Calculated properties

Calculations on the gas-phase reaction Al(CH3CH(CH2)CH3)2(iPr-amd) → Al(CH3CH(CH2)CH3)(iPr-amd)(CH3) + CH3CHCH2 (iPr-amd: N,N'-diisopropylacetamidinate) with optB88-vdW//PBE0-D3(BJ) (remark: the same calculation in ωB97M-V missed its lab check on main-group barriers) yield an enthalpy barrier at 298 K for one step of 210.0 kJ mol⁻¹.
Calculations on the gas-phase reaction TeH(NMe2) → Te + HNMe2 with r²SCAN-D4//PBE0-D3(BJ) (remark: not checked against measurements; the products need a change of spin) yield a one-step enthalpic barrier at 298 K of 123.3 kJ mol⁻¹.
With optB88-vdW//PBE0-D3(BJ), we obtain for the gas-phase reaction Al(C2H5)2(CH3O) → AlH(C2H5)2 + HCHO (remark: the same calculation in ωB97M-V missed its lab check on main-group barriers; the saddle lies below the separated products) an enthalpy barrier at 298 K for one step of 168.4 kJ mol⁻¹.
Calculations on the gas-phase reaction RuCp(dmpd) + H2 → RuCpH + Hdmpd (dmpd: 2,4-dimethylpentadienyl) with r²SCAN-D4//PBE0-D3(BJ) (remark: not checked against measurements; the saddle lies below the separated products; oxidative addition wasn't searched) yield a single-step enthalpy barrier at 298 K from separated reactants of 164.4 kJ mol⁻¹.
With PBE0-D3(BJ)//ωB97X-D3(BJ), we obtain for the gas-phase oxidative addition MoCp2 + CH3OH → MoH(CH3O)Cp2 (remark: the same calculation in ωB97M-V missed its lab check on activation energies) a ΔH‡ (298 K, triplet path, vs. separated reactants) of 126.3 kJ mol⁻¹.
Calculations on AlCl3 + SiH4 → Al(SiH3)Cl2 + HCl (silylation, gas phase) with r²SCAN-D4//ωB97X-D3(BJ) (remark: not checked against measurements; the saddle lies below the separated products) yield a H(TS) − H(separated reactants) at 298 K on the singlet (S = 0) surface of 134.9 kJ mol⁻¹.
Calculations on the gas-phase reaction Al(CH3)Cl2 → AlCl + CH3Cl with rev-vdW-DF2//PBE0-D3(BJ) (remark: the same calculation in ωB97M-V missed its lab check on main-group barriers) yield an enthalpy barrier at 298 K for one step of 376.0 kJ mol⁻¹.
With PW6B95-D3(BJ)//ωB97X-D3(BJ), we obtain for the gas-phase ligand exchange TiF4 + SiH2I2 → TiF3I + SiH2FI (remark: not checked against measurements) a H(TS) − H(separated reactants) at 298 K on the singlet (S = 0) surface of 56.6 kJ mol⁻¹.
Calculations on the gas-phase abstraction NbBr5 + H → NbBr4 + HBr with r²SCAN-D4//ωB97X-D3(BJ) (remark: the same calculation in ωB97M-V missed its lab check on activation energies) yield an activation enthalpy at 298 K relative to the separated reactants on the doublet surface of -16.1 kJ mol⁻¹.
Calculations on the gas-phase reaction Si(iPr)4 → SiH(iPr)3 + propene with r²SCAN-D4//PBE0-D3(BJ) (remark: not checked against measurements) yield a one-step enthalpic barrier at 298 K of 342.3 kJ mol⁻¹.
Calculations on the homogeneous gas reaction BBr3 + SiH3 → BBr2 + SiH3Br (abstraction route) with PBE0-D3(BJ)//ωB97X-D3(BJ) (remark: the same calculation in ωB97M-V missed its lab check on activation energies; the saddle lies below the separated products) yield an activation enthalpy at 298 K relative to the separated reactants on the doublet surface of 14.7 kJ mol⁻¹.
Calculations on the gas-phase ligand exchange InF3 + Si2H6 → InHF2 + SiH3SiH2F with PW6B95-D3(BJ)//ωB97X-D3(BJ) (remark: not checked against measurements) yield a H(TS) − H(separated reactants) at 298 K on the singlet (S = 0) surface of -15.7 kJ mol⁻¹.
Calculations on the gas-phase reaction Hf(CH3)2Cp2 + cyclo[CH2SiH2CH2SiH2] → Hf(CH2SiH2CH2SiH2(cyclo[CHCHCHCHCH]))(CH3)2Cp (second reactant: a molecular model of a carbosilane ring of two Si; surface modeled: a low-k organosilicate) with r²SCAN-D4//ωB97X-D3(BJ) (remark: not checked against measurements; another of the model's groups binds in the highest saddle, which may lie too low; part of the path wasn't followed, so the barrier may be higher) yield a H(TS) − H(separated reactants) at 298 K on the singlet (S = 0) surface of 198.4 kJ mol⁻¹.
With PW6B95-D3(BJ)//ωB97X-D3(BJ), we obtain for WF6 + SiH4 → W(SiH3)F5 + HF (silylation, gas phase) (remark: not checked against measurements) a H(TS) − H(separated reactants) at 298 K on the singlet (S = 0) surface of 209.9 kJ mol⁻¹.
With r²SCAN-D4//PBE0-D3(BJ), we obtain for the gas-phase reaction Ga(NEt2)3 → GaH(NEt2)2 + EtN=CHMe (remark: not checked against measurements) a one-step enthalpic barrier at 298 K of 147.7 kJ mol⁻¹.
With ωB97M-V//PBE0-D3(BJ), we obtain for the gas-phase reaction Pt(acac)2 → Pt(acac)(CH3) + CH3C(O)CHCO (acac: acetylacetonate) (remark: this method missed its lab check on main-group barriers; the saddle lies below the separated products; a bond opens before this saddle, over an unknown barrier) an enthalpy barrier at 298 K for one step of 190.5 kJ mol⁻¹.
Calculations on the gas-phase reaction TiCl4 + SiH4 → TiHCl3 + SiH3Cl with CCSD(T)//PBE0-D3(BJ) (remark: not checked against measurements) yield a single-step enthalpy barrier at 298 K from separated reactants of 127.0 kJ mol⁻¹.
Calculations on the gas-phase reaction MoO2Br2 + HOSiH2OSiH2OH → MoO(OSiH2OSiH2OH)(OH)Br2 (path: proton relay through the neighboring OH; second reactant: a molecular model of a pair of neighbouring silanols; surface modeled: silica) with r²SCAN-D4//ωB97X-D3(BJ) (remark: not checked against measurements; the direct proton transfer may be lower) yield a H(TS) − H(separated reactants) at 298 K on the singlet (S = 0) surface of 25.4 kJ mol⁻¹.
With ωB97M-V//PBE0-D3(BJ), we obtain for the gas-phase reaction ZnEtCl → ZnHCl + C2H4 (remark: not checked against measurements) a one-step enthalpic barrier at 298 K of 217.0 kJ mol⁻¹, a ΔG‡ (298 K, 1 bar), one step of 220 kJ mol⁻¹, a ΔG‡ (500 K, 1 bar), one step of 221 kJ mol⁻¹ and a ΔG‡ (700 K, 1 bar), one step of 222 kJ mol⁻¹.
With r²SCAN-D4//ωB97X-D3(BJ), we obtain for the gas-phase reaction Hf(CH3O)3Cp + SiH3NHSiH3 → Hf(N(SiH3)2)(CH3O)3 + CpH (second reactant: a molecular model of an imide bridge; surface modeled: silicon nitride) (remark: not checked against measurements) a H(TS) − H(separated reactants) at 298 K on the singlet (S = 0) surface of 76.7 kJ mol⁻¹.
With ωB97M(2)//PBE0-D3(BJ), we obtain for the gas-phase reaction AlCl2(NiPr2) → AlHCl2 + iPrN=CMe2 (remark: not checked against measurements; the saddle lies below the separated products) a one-step enthalpic barrier at 298 K of 127.5 kJ mol⁻¹.
With r²SCAN-D4//ωB97X-D3(BJ), we obtain for the gas-phase conversion of Rh(acac) into RhH(acac)(CH3) by oxidative addition of CH4 (acac: acetylacetonate) (remark: the same calculation in ωB97M-V missed its lab check on activation energies; a ground state's spin is unsure) a ΔH‡ (298 K, triplet path, vs. separated reactants) of -20.9 kJ mol⁻¹.
With ωB97M-V//ωB97X-D3(BJ), we obtain for Ni(CO)3 + CH3CH2I → Ni(C2H5)I(CO)3 (gas phase, oxidative addition) (remark: this method missed its lab check on activation energies; backside and radical paths weren't searched) a H(TS) − H(separated reactants) at 298 K on the singlet (S = 0) surface of 100.5 kJ mol⁻¹.
With CCSD(T)//PBE0-D3(BJ), we obtain for the gas-phase reaction CH3NHCH2CH2N(CH3)CH3 → CH3N(CH3)CH2CH2NCH2 + H2 (remark: the same calculation in ωB97M-V missed its lab check on main-group barriers) an enthalpy barrier at 298 K for one step of 289.1 kJ mol⁻¹.
Calculations on the gas-phase abstraction AlF3 + SiH3 → AlF2 + SiH3F with PBE0-D3(BJ)//ωB97X-D3(BJ) (remark: the same calculation in ωB97M-V missed its lab check on activation energies; the saddle lies below the separated products) yield an activation enthalpy at 298 K relative to the separated reactants on the doublet surface of -1.9 kJ mol⁻¹.
With PBE0-D3(BJ), we obtain for the gas-phase reaction Ti(OEt)4 + H2 → TiH(OEt)3 + EtOH (remark: not checked against measurements; the saddle lies below the separated products) a single-step enthalpy barrier at 298 K from separated reactants of 128.2 kJ mol⁻¹ and an Eyring activation entropy of one step at 298 K and 1 bar, with separated reactants as reference of -137 J/(mol K).
With PW6B95-D3(BJ)//ωB97X-D3(BJ), we obtain for the gas-phase abstraction Ru(dmpd)2 + OH → Ru(CH3C(CH2)CHC(CH2)CH2)(dmpd) + H2O (dmpd: 2,4-dimethylpentadienyl) (remark: the same calculation in ωB97M-V missed its lab check on activation energies) an activation enthalpy at 298 K relative to the separated reactants on the doublet surface of -14.8 kJ mol⁻¹.
Calculations on the gas-phase reaction Sn(nBu)Cl3 → SnHCl3 + C4H8 (C4H8: 1-butene) with ωB97M-V//PBE0-D3(BJ) (remark: not checked against measurements) yield a one-step enthalpic barrier at 298 K of 282.7 kJ mol⁻¹, a ΔG‡ (298 K, 1 bar), one step of 286 kJ mol⁻¹, a ΔG‡ (500 K, 1 bar), one step of 287 kJ mol⁻¹ and a ΔG‡ (700 K, 1 bar), one step of 287 kJ mol⁻¹.
With PBE0-D3(BJ)//ωB97M-V, we obtain for the gas-phase reaction Ru(acac)2(cod) + H2 → RuH(acac)(cod) + Hacac (acac: acetylacetonato, cod: 1,5-cyclooctadiene) (remark: not checked against measurements; oxidative addition wasn't searched) a single-step enthalpy barrier at 298 K from separated reactants of 76.5 kJ mol⁻¹.
Calculations on the gas-phase reaction AlCl3 + H2S → AlCl2(SH) + HCl with ωB97M(2)//ωB97M-V (remark: not checked against measurements; the saddle lies below the separated products; the barrier from the reactants' complex may be much higher) yield a single-step enthalpy barrier at 298 K from separated reactants of 17.6 kJ mol⁻¹.
Calculations on the gas-phase reaction PH2(OMe) → PH + MeOH with CCSD(T)//PBE0-D3(BJ) (remark: not checked against measurements; the products need a change of spin) yield a one-step enthalpic barrier at 298 K of 265.9 kJ mol⁻¹.
With PBE0-D3(BJ), we obtain for the gas-phase reaction BMe2(NMe2) → BHMe2 + MeN=CH2 (remark: not checked against measurements) a one-step enthalpic barrier at 298 K of 247.2 kJ mol⁻¹ and a ΔS^‡ for one step at 298 K, 1 bar of -7 J/(mol K).